Calculated properties

According to DFT-r2SCAN, Ru_Mg in antifluorite Mg2Ge (Fm-3m) (substitution level 1/32) has a unit-cell edge length a of 6.346 Å, an average nearest-neighbor distance at the 4-coordinate dopant site of 2.678 Å and a change in cell volume per atom of -0.973 %.
At the DFT-r2SCAN level, Sn_Mo in Mo2GaC MAX phase (P6_3/mmc) (substitution level 1/16) shows a unit-cell edge length a of 3.071 Å, a lattice constant c of 13.23 Å, an average nearest-neighbor distance at the 3-coordinate dopant site of 2.486 Å and a change in cell volume per atom of 2.094 %.
At the DFT-r2SCAN level, Al_Pt in TiPtSi (Pnma) (substitution level 1/8) shows a unit-cell edge length a of 6.325 Å, a length of lattice vector b of 3.803 Å, a lattice constant c of 7.376 Å, an average nearest-neighbor distance at the 12-coordinate dopant site of 2.741 Å and a change in cell volume per atom of 0.062 %.
According to DFT-r2SCAN, V5MoFe4 (P4/mmm) (remark: doubtful) has a unit-cell edge length a of 2.981 Å, a lattice constant c of 14.74 Å, a mass density of 7.277 g/cm3, a ⟨dNN⟩ of 2.567 Å and a smallest interatomic separation of 2.559 Å.